First-principles data

According to rev-vdW-DF2, SnGe3Br8 (P-6m2) (-1.5% isotropic strain within the (0001) plane) has an εzz (z normal to the (0001) plane) of 0.331 %.
At the PBE+D3(BJ) level, Bi5SbTe6 (P3m1) (-1.5% biaxial strain in the (0001) plane) shows an εzz (z normal to the (0001) plane) of 1.688 %.
At the r²SCAN level, CsW3Cl9 (P-3) (-1.6% biaxial strain in the (0001) plane) shows an εzz (z normal to the (0001) plane) of 4.522 %.
According to GGA-PBE, Fe4TaHf (P6_3mc) (+1.5% isotropic strain within the (0001) plane) has an εzz (z normal to the (0001) plane) of -0.870 %.
According to rev-vdW-DF2, MoHfS2Te2 (P3m1) (+1.6% isotropic strain within the (0001) plane) has an εzz (z normal to the (0001) plane) of -1.284 %.
According to PBE+D3(BJ), TiSeTe (P-3m1) (+1% biaxial strain in the (0001) plane) has an εzz (z normal to the (0001) plane) of -0.859 %.
According to GGA-PBEsol, ZrCu2P2 (P-3m1) (+0.8% isotropic strain within the (0001) plane) has an εzz (z normal to the (0001) plane) of -0.607 %.
At the GGA-PBEsol level, Zn5SSe4 (R3m) (+1% isotropic strain within the (0001) plane) shows an εzz (z normal to the (0001) plane) of -0.648 %.
According to r²SCAN, ZrOs2 (P63/mmc) (-2.4% biaxial strain in the (0001) plane) has an εzz (z normal to the (0001) plane) of 2.435 %.
At the r²SCAN level, ZnCdO2 (P3m1) (-0.5% isotropic strain within the (0001) plane) shows an εzz (z normal to the (0001) plane) of 0.493 %.
According to GGA-PBEsol, Chevrel-phase Mo6NaSe8 (-2.4% isotropic strain within the (0001) plane) has an εzz (z normal to the (0001) plane) of 1.427 %.
According to PBE+D3(BJ), ScSbSe2Te (R3m) (+0.8% isotropic strain within the (0001) plane) has an εzz (z normal to the (0001) plane) of -0.536 %.
According to r²SCAN, GeSb2Se2Te2 (R-3m) (-3% isotropic strain within the (0001) plane) has an εzz (z normal to the (0001) plane) of 3.556 %.
According to LDA, Sc2YLaO6 (P-3m1) (+1.5% isotropic strain within the (0001) plane) has an εzz (z normal to the (0001) plane) of -1.630 %.
At the GGA-PBE level, In2B5AlN8 (P3m1) (+2% isotropic strain within the (0001) plane) shows an εzz (z normal to the (0001) plane) of -0.679 %.
According to GGA-PBE, Ga7PAs6 (R3m) (-2.4% isotropic strain within the (0001) plane) has an εzz (z normal to the (0001) plane) of 1.034 %.